1. chromium vanadium oxide (CrV$_2$O$_7$) (C2, No. 5): r2SCAN+U mean atomic volume 12.7 Å^3/atom
2. Ag2HgOBr2 (Cmc21): r2SCAN+rVV10 mean atomic volume 23.6 Å^3/atom
3. Sn$_2$SiO$_4$ (C2/c, No. 15): r2SCAN+rVV10 mean atomic volume 16.1 Å^3/atom
4. cadmium thorium fluoride (CdThF$_6$) (P$\bar{6}$m2, No. 187): DFT-r2SCAN mean atomic volume 12.7 Å^3/atom